Calculated properties

Q: What does HSE06 give for VPSe [Immm]?
A: The net magnetization is 0.30 μB/atom.

Task: estimate the SCAN+rVV10 result for MnGeO2 [Cmc21] (+2% biaxial strain in the (010) plane, other dimensions held).
Answer: net magnetization 0.00 μB/atom